First-principles data

Formula  Symmetry  System  Method  Remark  Result  expt.
Hf<sub>2</sub>CN<sub>4</sub>  P-3m1  -  DFT-r2SCAN  -  density 8.21 g/cm³; energy above competing phases -41 meV/atom; cohesive energy 6.94 eV/atom  -
ordered SrSe<sub>0.25</sub>S<sub>0.75</sub>  Pm-3m  (310) surface  DFT-r2SCAN  -  surface energy 0.6 J/m²  -
CaAs2O6  P-31m  -  evGW0  -  theoretical band gap 6.9 eV  -
Al<sub>3</sub>Zr<sub>3</sub>C<sub>5</sub>  P6<sub>3</sub>/mmc  -  DFT-r2SCAN  -  bulk modulus 206 GPa  bulk modulus 202 GPa (ceramic)
Si<sub>2</sub>TeSe<sub>2</sub>  Cc  -  AMSET without the carriers' screening of phonons (r2SCAN's bands fitted to HSE06's, with spin-orbit coupling)  -  share of polar phonons in the pure crystal's scattering of holes at 600 K 74 %; ratio of the best axis's peak power factor with holes at 600 K by AMSET to the worst axis's at that doping 7.3; peak power factor with holes at 600 K by AMSET along the best axis 10.0 μW/(cm K²); conductivity with 10¹⁹ holes per cm³ at 600 K by AMSET 8 S/cm; mobility with 10¹⁹ holes per cm³ at 600 K by AMSET 5 cm²/(V s)  -
KAuS<sub>2</sub>O<sub>8</sub>  C2/c  -  DFT-HSE06  -  theoretical least direct gap 3.24 eV  -
AgSb4Te7  P-3m1  -  r2SCAN+rVV10  -  free path beyond which half of the heat is carried at 300 K by the Boltzmann equation in r2SCAN 14.8 nm; share of the heat-carrying phonons' scattering that is by four-phonon collisions at 300 K by the Boltzmann equation in r2SCAN 8.6 %  -
C40 TaSi<sub>2</sub>  P6<sub>4</sub>22  (10-11) surface  r2SCAN+rVV10  -  surface energy 2.3 J/m²  -
Be1 Hg1 Te2  I$\bar{4}$2d  (110) slab  r2SCAN+rVV10  -  surface energy 0.4 J/m²  -
Ti(CO3)2  P21/c  -  DFT-HSE06  -  theoretical least direct gap 3.59 eV  -
WSb<sub>14</sub>O<sub>24</sub>  P1  -  r2SCANh  -  theoretical band gap 3.9 eV  -
CuBeGaSe3  Cm  -  r2SCAN+rVV10  -  net magnetic moment 0.0 μB per atom  -
HgMoO4  C2/c  -  r2SCAN+rVV10  -  shear modulus 37 GPa; Young's modulus 96 GPa  -
AlSiCN  Pmn2<sub>1</sub>  -  DFT-r2SCAN  -  mean electron effective mass 0.45 electron masses  -
D023 HfAl3  I4/mmm  -  DFT-r2SCAN  -  width of the hyperbolic range of photon energy 0.00 eV; chroma C* 2; lightness L* 81; redness a* 1; yellowness b* 2; least plasma energy over polarisations 3.64 eV  -
Al8SbP7  F-43m  (210) surface  DFT-r2SCAN  may be polar  surface energy 1.3 J/m²  -
SnGe3Te4  R3m  (10-11) surface  r2SCAN+rVV10  -  surface energy 0.3 J/m²  -
MgB<sub>7</sub>  Imma  -  DFT-r2SCAN  -  shear modulus 195 GPa; Young's modulus 435 GPa  -
Pb<sub>12</sub>Cs  I4/mmm  -  DFT-r2SCAN  -  resistivity at 300 K 110 μΩ cm  -
PtBiSe  P2<sub>1</sub>3  -  HSE06, intrinsic part, bands filled at 300 K  -  spin Hall conductivity in HSE06 312 ħ/e S/cm; spin Hall conductivity in HSE06 with the spin along its own flow 73 ħ/e S/cm  -
InZr<sub>3</sub>N  Cmcm  -  DFT-r2SCAN  -  net magnetic moment 0.0 μB per atom  -
TiAu2  I4/mmm  -  DFT-PBEsol  -  formation energy -0.5 eV per atom  -
Pb<sub>2</sub>Pd<sub>3</sub>Sb  P6<sub>3</sub>/mmc  (20-21) surface  r2SCAN+rVV10  -  surface energy 1.0 J/m²  -
Zr<sub>2</sub>CS MAX phase  -  -  anisotropic Eliashberg theory in r2SCAN  -  superconducting temperature by anisotropic Eliashberg theory in r2SCAN 0.0 K  -
PdCuSbS<sub>3</sub>  P2<sub>1</sub>2<sub>1</sub>2<sub>1</sub>  -  DFT-HSE06  -  theoretical band gap 1.3 eV  -
α-Ti  P63/mmc  -  r2SCAN, with independent particles  -  film's extinction coefficient k at 193 nm 1.27; film's refractive index n at 193 nm 1.09  -
Ta<sub>2</sub>Bi<sub>2</sub>BaO<sub>9</sub>  I4/mmm  -  the Bethe-Salpeter equation (on r2SCAN's bands)  -  binding energy of the lowest singlet exciton by the Bethe-Salpeter equation 0.241 eV; height of the lowest singlet exciton above the lowest triplet 4.7 meV; separation of the lowest singlet from the first that isn't dark 0.000 meV  -
Sr<sub>2</sub>CaCu<sub>6</sub>B<sub>6</sub>O<sub>18</sub>  C2  -  r2SCAN+U  -  highest vibration at Γ, without the longitudinal shift 1394 cm⁻¹; share of the strongest infrared line in the strength of all 21 %; strength of the strongest infrared line 4491 km/mol per formula unit; strength per volume of all the infrared lines 53.50 km/mol per Å³; frequency of the strongest infrared line 1332 cm⁻¹  -
rock-salt RaSe  Fm-3m  -  r2SCAN+rVV10  -  net magnetic moment 0.0 μB per atom  -
sulvanite-type TaCu<sub>3</sub>Se<sub>4</sub>  -  (110) surface  r2SCAN+rVV10  -  surface energy 0.8 J/m²  -
SmSF  P4/nmm  -  r2SCAN+rVV10  -  formation energy -3.4 eV per atom  -
AsTeSe3  P21/m  -  r2SCAN+rVV10  -  density 5.56 g/cm³; energy above competing phases 87 meV/atom; cohesive energy 2.72 eV/atom; states at Fermi level 0.20 per eV per atom  -